Calculated properties

At the HSE06 level, MgAl3 [I4/mmm] (on the lattice of VAl3) shows a lowest optical phonon frequency at Γ (imaginary shown as negative) of 232.6 cm⁻¹.
According to PET-OMAD-S (machine-learned potential), O8Sr6Ti [Fm-3m, No. 225] has a lowest optical phonon frequency at Γ (imaginary shown as negative) of 71.64 cm⁻¹, an isotropic average of the lattice thermal conductivity tensor at room temperature of 3.865 W/mK and an isotopically pure lattice thermal conductivity κ_pure at room temperature, averaged over x, y and z of 3.873 W/mK.
According to PBEsol, Ge2Ir2MgY [P-3m1, No. 164] has a lowest optical phonon frequency at Γ (imaginary shown as negative) of 79.47 cm⁻¹.
At the r2SCAN level, h-magnesium oxide [P63/mmc, No. 194] (under 8 GPa pressure) shows a lowest optical phonon frequency at Γ (imaginary shown as negative) of 301.0 cm⁻¹, an isotropic average of the lattice thermal conductivity tensor at room temperature of 107.9 W/mK, a lattice thermal conductivity κ_⊥ (normal to c) at room temperature of 76.39 W/mK, a lattice thermal conductivity κ_L along c at room temperature of 171.0 W/mK and an isotopically pure lattice thermal conductivity κ_pure at room temperature, averaged over x, y and z of 118.6 W/mK. As measured, MgO (Fm-3m) at ambient pressure has a thermal conductivity of 36 W/(m K) (filler material) and a thermal conductivity of 37.7 W/(m K) (298 K). As measured, MgO (cubic, Fm-3m) at ambient pressure has a thermal conductivity of 36 W/(m K).
According to PBEsol, C2Si3 [Cm, No. 8] has a lowest optical phonon frequency at Γ (imaginary shown as negative) of 153.2 cm⁻¹.
At the HSE06 level, Ba2RuRhSn2 [P-4m2] shows a lowest optical phonon frequency at Γ (imaginary shown as negative) of 67.72 cm⁻¹.
At the PET-MAD-S 1.6 (machine-learned potential) level, Cs4Li4STe3 [I4mm, No. 107] shows a lowest optical phonon frequency at Γ (imaginary shown as negative) of 36.70 cm⁻¹.
According to HSE06, AlCo4Nb [F-43m, No. 216] has a lowest optical phonon frequency at Γ (imaginary shown as negative) of -35.53 cm⁻¹.
According to r2SCAN, ordered W0.5Mo0.5Pt2 [P4/mmm, No. 123] (uniaxially strained by +1.6% along [001]) has a lowest optical phonon frequency at Γ (imaginary shown as negative) of 39.48 cm⁻¹.
According to CAM-B3LYP, AlHNaP [P63mc, No. 186] has a lowest optical phonon frequency at Γ (imaginary shown as negative) of 76.83 cm⁻¹.
At the HSE06 level, Cs2H4Sr [I4/mmm, No. 139] shows a lowest optical phonon frequency at Γ (imaginary shown as negative) of 40.70 cm⁻¹.
According to PBEsol, ordered Mg0.25Cd0.75S [P-4m2, No. 115] has a lowest optical phonon frequency at Γ (imaginary shown as negative) of 47.14 cm⁻¹, an isotropic average of the lattice thermal conductivity tensor at room temperature of 8.473 W/mK, a lattice thermal conductivity κ_⊥ (normal to c) at room temperature of 9.215 W/mK and an isotopically pure lattice thermal conductivity κ_pure at room temperature, averaged over x, y and z of 8.711 W/mK.
At the PBEsol level, Ba2BiNbO6 [C2/m, No. 12] (uniaxially strained by -0.8% along [001]) shows a lowest optical phonon frequency at Γ (imaginary shown as negative) of 56.90 cm⁻¹, an average high-frequency dielectric constant of 6.054 and a long-wavelength index of refraction (isotropic average) of 2.460.
According to PET-MAD-S 1.6 (machine-learned potential), Sc5Al3N8 [P4mm] has a lowest optical phonon frequency at Γ (imaginary shown as negative) of 78.06 cm⁻¹.
At the rVV10 level, ruthenium tetroxide (RuO4) [I-42m, No. 121] (under 3 GPa pressure) shows a lowest optical phonon frequency at Γ (imaginary shown as negative) of 135.4 cm⁻¹.
According to HSE06, HgZn2Te3 [P3m1] (+3.6% shear strain between [1-100] and [11-20]) has a lowest optical phonon frequency at Γ (imaginary shown as negative) of 27.45 cm⁻¹.
According to PBEsol, GaGeP [P3m1] has a lowest optical phonon frequency at Γ (imaginary shown as negative) of 60.97 cm⁻¹.
According to r2SCAN, chalcopyrite silver aluminum sulfide (-1.2% biaxial strain parallel to (110)) has a lowest optical phonon frequency at Γ (imaginary shown as negative) of 32.81 cm⁻¹.
At the MACE-MPA-0 (machine-learned potential) level, Cd3Mg3Se2Te4 [P3m1, No. 156] shows a lowest optical phonon frequency at Γ (imaginary shown as negative) of 19.64 cm⁻¹.
At the PET-OMat-S (machine-learned potential) level, B5P3NSb [R3m] shows a lowest optical phonon frequency at Γ (imaginary shown as negative) of 92.00 cm⁻¹.
According to PBEsol, LaS2 [C2/m] has a lowest optical phonon frequency at Γ (imaginary shown as negative) of 70.52 cm⁻¹, an average high-frequency dielectric constant of 7.610 and a long-wavelength index of refraction (isotropic average) of 2.759.
At the r2SCAN level, C3Ge2Ti [P63mc, No. 186] shows a lowest optical phonon frequency at Γ (imaginary shown as negative) of 56.09 cm⁻¹, an isotropic average of the lattice thermal conductivity tensor at room temperature of 103.2 W/mK, a lattice thermal conductivity κ_⊥ (normal to c) at room temperature of 128.5 W/mK and an isotopically pure lattice thermal conductivity κ_pure at room temperature, averaged over x, y and z of 193.1 W/mK.
According to LDA, CaLaSe2 [P4/mmm, No. 123] has a lowest optical phonon frequency at Γ (imaginary shown as negative) of 81.76 cm⁻¹.
At the PBEsol level, Ga4PtRu2 [I4/mmm, No. 139] shows a lowest optical phonon frequency at Γ (imaginary shown as negative) of 34.52 cm⁻¹.
At the PBEsol level, AlV5 [P4/mmm, No. 123] shows a lowest optical phonon frequency at Γ (imaginary shown as negative) of 116.7 cm⁻¹.
According to rVV10, ordered Zr0.5Ti0.5Te2 [P2/m, No. 10] (+5.4% shear deformation between [010] and [100]) has a lowest optical phonon frequency at Γ (imaginary shown as negative) of 71.33 cm⁻¹.
According to SOGGA, Cu3Ni2Zr [P6/mmm, No. 191] has a lowest optical phonon frequency at Γ (imaginary shown as negative) of 37.75 cm⁻¹.
According to r2SCAN, AuPdZn [Cm, No. 8] (-0.75% biaxial strain parallel to (001)) has a lowest optical phonon frequency at Γ (imaginary shown as negative) of 69.66 cm⁻¹.
According to PBEsol, AlCoNbNi [F-43m, No. 216] (uniaxially strained by -1% along [111]) has a lowest optical phonon frequency at Γ (imaginary shown as negative) of 101.1 cm⁻¹.
At the PBEsol level, HgMgSeTe [Cm, No. 8] shows a lowest optical phonon frequency at Γ (imaginary shown as negative) of 21.15 cm⁻¹.
According to CHGNet 0.3.0 (machine-learned potential), BiCuSn [F-43m, No. 216] (under 3 GPa pressure) has a lowest optical phonon frequency at Γ (imaginary shown as negative) of 62.82 cm⁻¹.
According to r2SCAN, Ba2Cd3Ge [R-3m, No. 166] has a lowest optical phonon frequency at Γ (imaginary shown as negative) of 39.92 cm⁻¹.